Computed values

According to PET-OMAD-S (machine-learned potential), Sn₄Cu₂Au (space group C2/m) has a shear modulus (VRH average) of 22.43 GPa, a Hill Young's modulus E_H of 61.28 GPa, a ν (Hill average) of 0.366, a speed of sound (longitudinal, polycrystalline) of 3.385 km/s, a polycrystalline transverse sound velocity of 1.555 km/s and an elastic-constant Debye temperature T_D of 190.8 K. At the hybrid DFT (HSE06) level, Zr₃B₂ (space group P4/mbm) shows a volume of 15 Å^3/atom.